Within DD-PBE0 on HSE06 geometries, a Ti substitutional on Ga complexed with a Si substitutional on Ga (TiGa–SiGa) in beta-Ga2O3 (charge +1, spin 1/2, on the Ga site with 4 O at a mean 1.84 Å and the Ga site with 6 O at a mean 2.00 Å, about Cs symmetry, nucleus: Ti with 6 O at 1.96 to 2.14 Å, part of the defect and with the most spin) (remark: transition-metal guests' couplings missed their lab check; the orbital term is left out, and may be large) is found to have a ⁴⁷Ti anisotropic hyperfine coupling b (A∥ = a + 2b) of 17.5 MHz.
Within HSE06, a Ti substitutional on Al complexed with a Be substitutional on Al (TiAl–BeAl) in AlN (charge -1, spin 1/2, about Cs symmetry, nucleus: Ti with 5 N at 1.91 to 2.74 Å, part of the defect and with the most spin) (remark: transition-metal guests' couplings missed their lab check; the orbital term is left out, and may be large) is found to have a ⁴⁷Ti anisotropic hyperfine coupling b (A∥ = a + 2b) of 16.0 MHz.
A Mo substitutional on Ti (MoTi) in rutile (TiO2) (charge -1, spin 3/2, about D2h symmetry, nucleus: Ti with 6 O at 1.92 to 2.00 Å, 3.56 Å from the atom with the most spin, mean of 4 alike) was studied in HSE06 (remark: hardly checked against measurements for such a metal; the orbital term is left out, and may be large), where its ⁴⁷Ti anisotropic hyperfine coupling b (A∥ = a + 2b) equals -0.25 MHz.
A vacancy on the O sublattice complexed with a Ti substitutional on Hf (VO–TiHf) in HfSiO4 (I41/amd, tetragonal) (charge -2, spin 1, about Cs symmetry, nucleus: Ti with 6 O at 2.21 to 2.55 Å, part of the defect and with the most spin) was studied in PBEsol on HSE06 geometries (remark: transition-metal guests' couplings missed their lab check; the orbital term is left out, and may be large), where its ⁴⁷Ti anisotropic hyperfine coupling b (A∥ = a + 2b) equals -5.36 MHz.